DFT results

| formula | case | theory | remark | result |
|---|---|---|---|---|
| amorphous Si3N4 with 4.3 NH2 and 4.3 NH per nm² | reaction MoOF4 → MoOF3* + F* (opening one of the surface's Si-N bonds), 1.16 nm² cell | optB88-vdW//r2SCAN+rVV10 | r2SCAN+rVV10 missed its lab check on barriers; an electron probably moves on adsorption; its edge-sharing tetrahedra may be unusually reactive; one patch of a glass that a learned potential made; the slab has a lower form | activation barrier (from the adsorbed state) 0.71 eV |
| scandium–krypton neutral-atom pair in isolation | lowest-energy spin-unrestricted solution found | scalar-relativistic r2SCAN | spin-contaminated, so the true ground state's may differ | net number of unpaired spins (3.5 Å apart) 1 |
| gaseous PdCl | name: palladium monochloride | CCSD(T)//ωB97X-D3(BJ) | not checked against measurements | vertical ionization energy 9.82 eV; adiabatic ionization energy 9.77 eV; vertical electron affinity 2.08 eV; adiabatic electron affinity 2.07 eV; anion vertical detachment energy 2.12 eV |
| an O vacancy in amorphous In2O3 | mean over samples, Fermi level at the conduction band minimum, against ½O2 | HSE06 (relaxed in HSE06) | a learned potential made the glass; not checked against measurements | lowest formation energy plus long-range migration barrier (charge +2) 2.24 eV |
| beryllium–antimony neutral-atom pair in isolation | lowest-energy spin-unrestricted solution found | scalar-relativistic r2SCAN | - | net number of unpaired spins (0.125 Å apart) 1; net number of unpaired spins (0.15 Å apart) 1; net number of unpaired spins (0.2 Å apart) 1; net number of unpaired spins (0.25 Å apart) 1; net number of unpaired spins (0.3 Å apart) 1; net number of unpaired spins (0.35 Å apart) 1 |
| third transition state in the aqueous cleavage of the Ge-F bond of [GeF4-F]⁻ by water | 3 further explicit waters, in pure water, associative path; at this point: Ge-F breaks and H transfer | B3LYP-D4/C-PCM | - | Ge-F distance (bond to the leaving group) 2.867 Å; magnitude of the imaginary frequency 69 cm-1 |
| bare Ru(0001) | reaction [C5H6O2]H* + AlMe2(OiPr) → [C5H6O2]AlMe(OiPr)* + CH4 (AlMe2(OiPr) = isopropoxodimethylaluminium) at a full inhibitor layer of acetylacetone (enol) (bound by Hacac → C5H7O2* + ½ H2; 2.5 per nm²), 1.57 nm² cell, gas at 10 Pa | transition-state theory on optB88-vdW//r2SCAN+rVV10 | not checked against measurements; with estimated vibrations | log10 of the rate constant of the reaction from the adsorbed state in s⁻¹ (250 °C) 0.6 |
| bare α-Al2O3(0001) slab | ordered monolayer of the amine C18H39N (R-NH2 → RNH2*, R = octadecyl), 2.56 molecules/nm², 1 per cell | BEEF-vdW on rev-vdW-DF2 geometries | not checked against measurements | reaction energy per molecule (from the uncoated surface and the gas, negative if favourable) -2.79 eV |